crystal & symmetry & method & remark & ΔE$_f$ [eV/atom] & measured \\
\hline
HoIO$_4$Sb$_2$ & P4/mmm & mBEEF & doubtful: it includes the strain energy of another functional's geometry & -2.03 & - \\
GeS$_2$Se$_2$W & P$\bar{3}$m1 & rev-vdW-DF2 & - & -0.32 & - \\
Co$_2$Ni$_3$Pt$_4$ & C2/m & PET-OMat-S (machine-learned potential) & - & -0.06 & - \\
Mg2CdCu4O7 & R3m & r²SCAN & - & -1.27 & - \\
ordered Mg$_{0.5}$Zn$_{0.5}$Se$_{0.25}$Te$_{0.75}$ & P$\bar{4}$m2 & AM05 & doubtful: it includes the strain energy of another functional's geometry & -0.58 & - \\
Al$_7$As$_3$P$_4$ & R3m & PBEsol & - & -0.51 & - \\
Ag$_2$MoPt$_4$Ti & P$\bar{4}$m2 & r2SCAN+rVV10 & doubtful: it includes the strain energy of another functional's geometry & -0.18 & - \\
Se$_3$Sn$_2$Sr & Immm & revTPSS & - & -1.03 & - \\
AgCuSb$_2$Se$_4$ & Pmn2$_1$ & r²SCAN & - & -0.23 & - \\
AuIn$_3$Rh$_2$Y$_3$ & P$\bar{6}$2m & r2SCAN+rVV10 & doubtful: it includes the strain energy of another functional's geometry & -0.84 & - \\
Pb2FeTaO6 & Pmm2 & MS2 & not the ground state; doubtful: it includes the strain energy of another functional's geometry & -1.76 & - \\
Au$_2$NiSn & P4/nmm & vdW-DF-C09 & - & -0.05 & - \\
AuBiNa$_2$ & Cmcm & WC & - & -0.34 & - \\
wurtzite HgTe & - & AM05 & - & -0.18 & HgTe (F-43m): formation enthalpy = -33.9 kJ/mol (298 K) \\
In$_2$O$_8$P$_2$Sn & P$\bar{3}$ & rev-vdW-DF2 & - & -1.91 & - \\
ordered Al$_{0.75}$Ga$_{0.25}$P$_{0.25}$As$_{0.75}$ & Cm & BEEF-vdW & doubtful: it includes the strain energy of another functional's geometry & -0.47 & - \\